Simulation summary

Q: What does DFT-PBEsol give for cubic TlCs3I4 in Im-3m (carriers: electrons, per-atom: 0.1)?
A: The superconducting temperature with 0.1 electrons per atom is 2.3 K, the superconducting temperature by anisotropic theory with 0.1 electrons per atom is 2.5 K, the electron-phonon coupling λ with 0.1 electrons per atom is 0.97 and the logarithmic mean energy of the phonons that couple with 0.1 electrons per atom is 3.0 meV.

Q: What does HSE06 with independent particles, at long wavelengths give for tetragonal MnNd2BaSeS4 in I4/mcm (wavelength: 193)?
A: The long-wave refractive index by independent particles on HSE06's bands is 2.50 and the long-wave birefringence by independent particles on HSE06's bands is 0.038.

Task: estimate the DFT-r2SCAN result for tetragonal AgTmTe2 in P-421m.
Answer: bulk modulus 48 GPa

Q: What does Boltzmann equation in r2SCAN give for tetragonal AlCuSi2As4 in I-4 (temperature: 300)?
A: The mean lattice thermal conductivity in r2SCAN at 300 K is 31.0 W/(m K), the lattice thermal conductivity in its worst direction at 300 K by the Boltzmann equation in r2SCAN is 28.63 W/(m K), the ratio of the best direction's lattice thermal conductivity to the worst's at 300 K by the Boltzmann equation in r2SCAN is 1.13, the mean width of the phonons, as a share of their frequency, at 300 K by the Boltzmann equation in r2SCAN is 0.48 % and the share of the lattice thermal conductivity that is tunnelling between modes at 300 K by the Boltzmann equation in r2SCAN is 0.44 %.

Task: estimate the DFT-PBEsol result for cubic ordered CaIn0.5Ga0.5 in Fm-3m.
Answer: net moment 0.00 μB per atom

Q: What does DFT-HSE06 give for kyawthuite (BiSbO4) in C2/c?
A: The calculated least direct gap is 4.57 eV.

Q: What does G0W0 from r2SCAN give for monoclinic Bi3S4Cl in P21/m (start: r²SCAN)?
A: The least direct gap by G0W0 from r2SCAN is 2.27 eV and the excess of the least direct gap over the band gap by G0W0 from r2SCAN is 0.00 eV.

Q: What does Boltzmann equation in PET-MAD, on a structure that the potential relaxed and DFT didn't give for monoclinic SnPt2O6 in Pm (temperature: 300)?
A: The share of the lattice thermal conductivity that is tunnelling between modes at 300 K by the Boltzmann equation in a learned potential is 0.38 %, the share of the heat-carrying phonons' scattering that is by four-phonon collisions at 300 K by the Boltzmann equation in a learned potential is 4.0 %, the free path beyond which half of the heat is carried at 300 K by the Boltzmann equation in a learned potential is 114.8 nm, the lattice thermal conductivity along a at 300 K by the Boltzmann equation in a learned potential is 34.42 W/(m K), the lattice thermal conductivity along b at 300 K by the Boltzmann equation in a learned potential is 93.46 W/(m K) and the lattice thermal conductivity along c at 300 K by the Boltzmann equation in a learned potential is 11.18 W/(m K).